We ran rev-vdW-DF2//r²SCAN+rVV10 on TMA adsorbed on Ge(100)-(2×1) with one Cl on each dimer atom (coverage 0.78 per nm², reacted: split into AlC2H6Cl (with Cl from the surface, on Cl) and CH3 (on Ge), 1 Al-C bond opened) (remark: not checked against measurements; counts from the monomer, though the vapour can be largely dimers; other products may be lower) and found that its energy of reactive adsorption from the gas phase, negative for exothermic adsorption is -1.62 eV.
When an unsupported (001) nanosheet comprising 6 cationic layers of orthorhombic Pca21-HfO2 (c as the polar axis, each termination takes up 2 HF per cell of area 26 Å², terminations named for their as-cleaved polarity) is calculated with HSE06 on r²SCAN+rVV10 geometries (remark: not checked against measurements; the film left that phase as it relaxed, and what it became depends on the search), the slab energy in excess of the bulk crystal and free HF at 0 K, divided by the total area of both surfaces is -1.057 J/m^2 and the excess energy over the bulk monoclinic (P21/c) polymorph and free HF molecules at 0 K is -215.7 meV per cation.
When a Pt-for-Si substitution in α-quartz SiO2 [No. 154] is calculated with DD-RSH-CAM, the shortest Pt–O bond length, q = +2 is 1.74 Å, the magnitude of the Pt displacement from its lattice site for defect charge +2 is 0.22 Å, the shortest Pt–O bond length, q = +1 is 1.80 Å, the magnitude of the Pt displacement from its lattice site for defect charge +1 is 0.17 Å, the shortest Pt–O bond length, q = 0 is 1.88 Å and the magnitude of the Pt displacement from its lattice site for defect charge 0 is 0.01 Å.
We ran rev-vdW-DF2 on cyclo[CH(SiCl)CHCHCHCH] adsorbed on Si-terminated C49-TiSi2(021) (axes a < c < b) and found that its shortest bond from adsorbate Si to surface Si is 2.34 Å, its shortest Si–Ti bond length between adsorbate and surface is 2.91 Å, its shortest C–Si bond length between adsorbate and surface is 1.98 Å, its r(Cl–Si) within the adsorbate is 2.11 Å, its r(Si–C) within the adsorbate is 1.92 Å and its maximum C-C bond length within the adsorbate is 1.55 Å.
We ran r²SCAN+rVV10 on a surface W atom (bonded to 10 W, and to S of the adsorbate; 0.1 Å above the adsorbate-free surface's top heavy atom; one of 2 alike) beside intact adsorbed MeSH on pristine W(110) (at a coverage of 0.88/nm²) (remark: at best metastable, as a reacted form is lower) and found that its smallest bond length d(W–W) is 2.70 Å, its d_max(W–W) is 3.19 Å and its substrate–adsorbate bond distance d(W–S) is 2.43 Å.
When F bound to the Al vacancy in cubic AlSc [No. 221] (F coordination: 1 Al + 4 Sc, incl. E_f of the Al vacancy, μ_F from F2(g), μ_Al from elemental Al) is calculated with r²SCAN (remark: not checked against measurements), the solution energy without ZPE correction is -3.05 eV and the dissolution energy including zero-point vibrational energy is -3.04 eV.
We ran RPBE ΔSCF on r²SCAN+rVV10 geometries on a surface Ru atom (bonded to 9 Ru, and to O and C of the adsorbate; 1.2 Å below the adsorbate-free surface's top heavy atom; one of 2 alike) beside the adsorbed product of the step Ru(dmbd)(CO)3 → C9H9O3Ru* + H* (Ru(dmbd)(CO)3 dissociates at a C-H bond of one of the diene's methyls; dmbd = 2,3-dimethylbutadiene) on Ru(0001) surface with a 1/4 ML p(2×2) oxygen adlayer in hcp hollow sites (at a coverage of 0.99/nm²) (remark: its lab check passed, but had no case like this; the product may have lower forms) and found that its Fermi-referenced Ru 3d5/2 XPS binding energy calibrated to a single measured peak is 279.86 eV and its Ru 3d5/2 chemical shift referenced to the substrate's own Ru 3d5/2 line is -0.13 eV.
We ran PBEsol (partly with r²SCAN force constants) + T-matrix and Boltzmann transport on an Er-for-C substitution in 4H-SiC (4H, C(k) site, charge state +2, 1 unpaired electron, off-center Er, free-carrier scattering neglected, defect concentration 1×10²⁰ cm⁻³, directionally averaged) (remark: the same calculation in r2SCAN missed its lab check on dopants that give free carriers; the defect's scattering is probably a little low; leaves out scattering by the defect's spin or reorientation; from a small supercell, whose images affect the defect strongly) and found that its κ_L (300 K, defect IFC perturbation only) is 144 W/m·K.
When an O atom (bonded to 3 Ga; 2.67 Å from the defect) (the lower in coupling of 2 such) at an O vacancy holding two H (charge 0; as two H on metals; the missing O was bonded to 3 Ga; nearest metals Ga at 1.8 Å, Ga at 1.8 Å, Ga at 2.5 Å, Ga at 3.1 Å and Ga at 3.5 Å) in amorphous form of Ga2O3 is calculated with HSE06 on r²SCAN geometries (remark: such values missed their lab check; a learned potential made the glass), the ¹⁷O NMR quadrupolar coupling parameter C_Q is -6.27 MHz.
When wurtzite-structure GaN with 8.33% of its cation sites occupied by La (stress-free, Ga44La4N48 SQS supercell, one configuration) is calculated with HSE06 (remark: not checked against measurements), the longitudinal wave velocity along the c axis at constant electric displacement is 7.46 km s⁻¹.
When a C atom (bonded to H and 2 C) of gaseous 2,2,6,6-tetramethyl-3,5-heptanedione (enol) (Hthd) (molecule in vacuo) is calculated with HSE06 ΔSCF on r²SCAN+rVV10 geometries, the C 1s ionization potential (IP, relative to vacuum, aligned to one experimental line) is 289.74 eV and the E_B(C 1s) − E_B(C 1s of C bonded to 4 H in gas-phase CH4) is -1.10 eV.
When the (213) surface plane of tetragonal TiAl3 [No. 139] (outer planes as cut: Al/Al/Ti/Al at depths of 0.0/0.4/0.7/1.1 Å, axes: 3.8 × 3.8 × 8.6 Å) is calculated with optB88-vdW//rev-vdW-DF2 (remark: not checked against measurements), the surface energy σ (at mid-range chemical potentials) is 1.61 J/m^2.
When a single Gd adatom on Ag(111) is calculated with PBEsol (remark: the same calculation in r2SCAN+rVV10 missed its lab check on barriers), the E_a for hopping along the fast-diffusion direction is 0.025 eV.
When Ge-doped rutile TiO2 (7 Ge replacing Ti in 8 formula units) (one quasi-random cell, stress-free, space group Immm, the ideal rutile cell's axes a ≤ b, single domain at 0 K and fixed strain) is calculated with r²SCAN+rVV10 with PBEsol's Born charges and ε∞ (remark: this method missed its lab check; undoped rutile TiO2 comes out much too soft), the lowest principal static k-value is 13.7, the second-largest principal static dielectric constant is 17.5 and the maximum static dielectric eigenvalue ε_max is 19.3.
We ran r²SCAN+rVV10 on one Ru atom on free-standing pristine monolayer 1H-WSe2, at 2% biaxial tension (remark: this method missed its lab check) and found that its binding energy at the global-minimum site with respect to the free atom, positive if bound is 2.48 eV, its energy at the penetration transition state, referenced to the free atom is -1.65 eV, its lowest-energy-site energy with respect to bulk ruthenium is 4.19 eV and its transition-state energy of through-layer migration, bulk ruthenium as reference is 5.02 eV.
When the surface reaction Ir(CH2CCH2)(CO)3_ads → Ir(CO)3_ads + CH2CCH2_ads over Ir(211) is calculated with optB88-vdW//rev-vdW-DF2 (remark: this method puts whole depositions too far uphill), the reaction energy for separately adsorbed reactants and products is -1.14 eV.
When the 32 In atoms in amorphous In-Ga-Zn oxide (In:Ga:Zn = 4:2:3) (defect-free, quenched sample 1) is calculated with LAK on r²SCAN geometries (remark: such values missed their lab check, which had only other elements; a learned potential made the glass), the average absolute nuclear quadrupole coupling constant C_Q of ¹¹⁵In across all sites is 193 MHz, the mean absolute ¹¹⁵In C_Q of the 14 InO5 sites is 195 MHz and the mean absolute ¹¹⁵In C_Q of the 17 InO6 sites is 181 MHz.
When In on Pb's site in Pb2ZrTiO6 [R3m] (on the 3a site with 9 O neighbours at a mean 2.77 Å) is calculated with DD-RSH-CAM (remark: a charge may not be stable; this method missed its lab check), the (0/+) charge transition level above the VBM is 2.30 eV, the (0/+) charge transition level below the CBM is 2.08 eV, the (-/0) charge transition level above the VBM is 2.36 eV and the (-/0) charge transition level below the CBM is 2.02 eV.
We ran ωB97M-V//ωB97X-D3(BJ) on gaseous RuMeF2⁺ (quintet, cation of: difluoro(methyl)ruthenium) (remark: a ground state's spin is unsure) and found that its electronic energy of the triplet state with respect to the quintet state is 0.08 eV.
We ran r²SCAN+rVV10 on a short-circuited MoSi2(001)/Hf0.5Zr0.5O2(001)/MoSi2(001) capacitor with a ferroelectric Pca2_1 film and Si-terminated electrodes (8 cation planes thick, ordered alloy, tetragonal MoSi2 strained to fit the film, abrupt single-domain model, polarization counted from cubic fluorite, polarized from bottom to top, with one O moved from the film's outermost layer into the electrode at the top interface, one per 53 Å², neutral cell) (remark: not checked against measurements) and found that its defect-to-bottom-electrode electron transfer (Bader, electrode atoms only) is 0.13, its electrons transferred from defect to top-electrode atoms (Bader) is -1.13, its Bader charge of the moved O is -1.59 e and its depth of the moved O past the electrode's first metal plane is 2.13 Å.
We ran ωB97M-V//ωB97X-D3(BJ) on the gas-phase dissociative ionization e⁻ + ZnEt(OtBu) → Zn(OtBu)⁺ + C2H5 + 2 e⁻ (remark: not checked against measurements) and found that its thermochemical onset at 0 K is 10.99 eV.
We ran HSE06 on r²SCAN geometries on an In atom (bonded to 6 O; 3.34 Å from the defect) at interstitial H (charge -1; as H on metal; nearest metals Zn at 1.7 Å, Zn at 1.8 Å, Zn at 1.9 Å, In at 3.3 Å and In at 3.3 Å) in amorphous In-Ga-Zn oxide (In:Ga:Zn = 5:1:3) (remark: such values missed their lab check, which had only other elements; a learned potential made the glass; usually not the lowest form at this charge) and found that its ¹¹⁵In quadrupole coupling C_Q (eQV_zz/h) is 140 MHz.
When CH3C(CH)(CH3)NH2* → CH3C(C)(CH3)NH2* + H* on Ni(111) is calculated with r²SCAN+rVV10//rev-vdW-DF2 (remark: not checked against measurements), the reaction energy for separately adsorbed reactants and products is -0.18 eV.
When a Zn atom (bonded to 4 O; 2.73 Å from the defect) at interstitial H (charge -1; as a hydroxyl; nearest metals Ga at 2.5 Å, Zn at 2.7 Å, In at 2.8 Å, In at 3.1 Å and In at 3.1 Å) in a-InGaZnO4 at a low density of 4.75 g/cm³ is calculated with LAK on r²SCAN geometries (remark: such values missed their lab check; a learned potential made the glass; metals trap two of the electrons, and in HSE06 such forms are almost never as stable as charge +1; includes a lasting rearrangement of the glass), the ⁶⁷Zn C_Q is -25.1 MHz.